First-principles data

| Formula | Space group | Method | Remark | Bulk modulus B_0 [GPa] |
|---|---|---|---|---|
| KLaSnF6 | P3 | hybrid DFT (HSE06) | - | 41 |
| Rb2PBr5 | I4mm | BLYP+D3(BJ) | - | 17 |
| Hf2Nb2Ga | I4/mmm | DFT (PBEsol) | - | 142 |
| La2Au3Cu | Pmm2 | MACE-MPA-0 (machine-learned potential) | - | 73 |
| ordered HfSnSe0.5S0.5 | P4mm | N12 | - | 113 |
| Mg4S3Te | Cm | PET-OMat-S (machine-learned potential) | - | 48 |
| Mn3Pb | P4mm | MACE-MPA-0 (machine-learned potential) | doubtful | 65 |
| AuGeP | P3m1 | DFT (PBEsol) | - | 111 |
| Sr2Ag2Al | Immm | hybrid DFT (HSE06) | - | 37 |
| La3SnN | Imm2 | MACE-MPA-0 (machine-learned potential) | - | 40 |
| ScInZn2Rh2O8 | C2/m | MACE-MPA-0 (machine-learned potential) | - | 150 |
| TiPd5 | Cmmm | MACE-MPA-0 (machine-learned potential) | - | 166 |